α-quartz silica (space group P3221, #154), nearest-neighbor As(Si)–B(Si) pair, charge +1, spin 1/2, about C1 symmetry, nucleus: O with 1 B at 1.49 Å and 1 Si at 1.70 Å, with the most spin
functional: r2SCAN on HSE06 geometries
remark: HSE06, which gave the structure, may spread the hole too far
¹⁷O NQCC: 8.03 MHz
spin-up minus spin-down electron count in the atom's Voronoi cell: 0.502 electrons

monoclinic hafnium oxide, nearest-neighbor Al(Hf)–V(O) pair, charge +2, spin 1/2, on the O site with 3 Hf at a mean 2.08 Å, about C1 symmetry, nucleus: O with 1 Al at 1.85 Å and 2 Hf at 2.08 to 2.18 Å, 2.39 Å from the atom with the most spin
functional: r2SCAN on HSE06 geometries
¹⁷O NQCC: -2.64 MHz
spin-up minus spin-down electron count in the atom's Voronoi cell: 0.139 electrons